Simulation summary

With the study of adsorption in HSE06+D4 (starting from r2SCAN+rVV10's structures), we obtain for a (10-1) slab of In2ZrSe3 [P2_1/m] an adsorption energy of sulfur from HSE06 with the D4 dispersion correction of -0.17 eV.

With the study of adsorption in HSE06+D4 (starting from r2SCAN's structures), we obtain for a (111) slab of Cu7Ag [Fm-3m] (remark: on one of two sides that nearly tie) an adsorption energy of sulfur from HSE06 with the D4 dispersion correction of -1.58 eV.

Calculations on a (110) slab of BeTe [F-43m] with the study of adsorption in HSE06+D4 (starting from r2SCAN's structures) yield an adsorption energy of sulfur from HSE06 with the D4 dispersion correction of 0.10 eV.

Calculations on a (100) slab of MgCd2Se3 [Cmc2_1] with the study of adsorption in HSE06+D4 (starting from r2SCAN+rVV10's structures) yield an adsorption energy of sulfur from HSE06 with the D4 dispersion correction of 0.81 eV.

Calculations on a (001) slab of SrGe2 [Pnma] with the study of adsorption in HSE06+D4 (starting from r2SCAN's structures) yield an adsorption energy of sulfur from HSE06 with the D4 dispersion correction of -0.85 eV and an oxygen adsorption energy minus sulfur adsorption energy using HSE06 with the D4 dispersion correction of 0.773 eV.

Calculations on a (001) slab of Ag3BiSe4 [C2/m] with the study of adsorption in HSE06+D4 (starting from r2SCAN+rVV10's structures) yield an adsorption energy of sulfur from HSE06 with the D4 dispersion correction of -0.11 eV.

With the study of adsorption in HSE06+D4 (starting from r2SCAN's structures), we obtain for the (010) surface of Cu2SnSeS2 [Cc] (remark: at this coverage) an adsorption energy of sulfur from HSE06 with the D4 dispersion correction of 0.75 eV.

Calculations on a (102) slab of stannite Cu2CdSnS4 with the study of adsorption in HSE06+D4 (starting from r2SCAN's structures) yield an adsorption energy of sulfur from HSE06 with the D4 dispersion correction of 0.40 eV.